At the r2SCAN+SOC level, AlB₂N₃ in P6₃/m shows an effective mass of electrons of 0.42 m0.
According to MGGAC, C10H10O4S2 in P-1 (at 2 GPa) has an effective mass of electrons of 1.45 m0.
According to DFT (PBEsol), AgSO₃ (silver dithionate) in P2₁/m (remark: doubtful) has an effective mass of electrons of 0.97 m0.
At the r2SCAN meta-GGA level, Hf2Ag2ZnF14 in C2/m (at 7.5 GPa) shows an effective mass of electrons of 1.73 m0.
According to r2SCAN meta-GGA, Cd₃Mg₂Te₅ in R3m (+1.6% (0001) biaxial strain) has an effective mass of electrons of 0.13 m0.
At the mTASK level, BeMg₃S₄ in I4̄2m (with the lattice vectors of BeCd₃S₄) shows an effective mass of electrons of 0.44 m0.
At the TM level, BeCaO₂ in I4̄2d (remark: doubtful) shows an effective mass of electrons of 2.56 m0.
At the HSE06 hybrid DFT level, Ga4BP5 in R3m (at 6 GPa) shows an effective mass of electrons of 0.26 m0.
At the DFT (PBEsol) level, BaAu₂HfSe₄ in I222 shows an effective mass of electrons of 0.59 m0.
According to r2SCAN meta-GGA, Ga₆AlPSb₆ in Imm2 has an effective mass of electrons of 0.05 m0.
At the DFT (PBEsol) level, TlAgCdS2 in P2/c (on the lattice of KAgCdS2) shows an effective mass of electrons of 0.39 m0.
At the GLLB-SC level, Mg₂CuScSe₄ in I4̄ (under 6 GPa pressure) (remark: doubtful) shows an effective mass of electrons of 0.86 m0.
According to optPBE-vdW, CHCl₃ (trichloromethane) in P6₃ (under 3 GPa pressure) has an effective mass of electrons of 1.44 m0.
According to DFT-LDA, C₆H₁₂Se₂ in P1̄ has an effective mass of electrons of 2.62 m0.
According to rVV10, SnF₄ (tin tetrafluoride) in C2/c has an effective mass of electrons of 0.48 m0.
At the rVV10 level, n-butane (C₄H₁₀) (remark: doubtful) shows an effective mass of electrons of 1.87 m0.